SiH⁻ formation by gas-phase elimination of atomic O from Si(O)H⁻
functional: ωB97M-V//ωB97X-D3(BJ)
remark: not checked against measurements
energy change on dissociation at 0 K: 6.87 eV

the gas-phase dissociation IrHF3⁻ → IrHF2⁻ + F
functional: ωB97M-V//ωB97X-D3(BJ)
remark: not checked against measurements
energy change on dissociation at 0 K: 4.18 eV

the gas-phase dissociation TaMe⁻ → Ta⁻ + CH3
functional: ωB97M-V//ωB97X-D3(BJ)
remark: not checked against measurements; an atom's spin-orbit lowering may be too small
energy change on dissociation at 0 K: 3.18 eV

gas-phase dissociation Ta(NtBu)(NH2)⁻ → Ta(NH2) + NtBu⁻
functional: ωB97M-V//ωB97X-D3(BJ)
remark: not checked against measurements
energy change on dissociation at 0 K: 6.27 eV

gas-phase dissociation Si(nPr)(OMe)⁻ → Si(nPr)⁻ + OCH3
functional: ωB97M-V//ωB97X-D3(BJ)
remark: not checked against measurements
energy change on dissociation at 0 K: 4.01 eV

the gas-phase dissociation NbO(OMe)3⁺ → NbO(OMe)2 + OCH3⁺ (rearranged)
functional: ωB97M-V//ωB97X-D3(BJ)
remark: not checked against measurements
energy change on dissociation at 0 K: 2.21 eV

IrHF₂⁻ formation by gas-phase elimination of atomic H from IrH₂F₂⁻
functional: ωB97M-V//ωB97X-D3(BJ)
remark: not checked against measurements
energy change on dissociation at 0 K: 2.46 eV

loss of neutral SH from Nb(SH)₂⁻ to form Nb(SH)⁻ in the gas phase
functional: ωB97M-V//ωB97X-D3(BJ)
remark: not checked against measurements; a ground state's spin is unsure
energy change on dissociation at 0 K: 4.20 eV